Rb4RhSbBr12 (#123) by r2SCAN+rVV10 → spin polarisation at Fermi level -42 %
manganese iron iridium silicide (MnFe4IrSi2) (#115) by r²SCAN → field gradient Vzz (Ir) -1.92 ×10²¹ V/m², field gradient's asymmetry (Ir) 0.00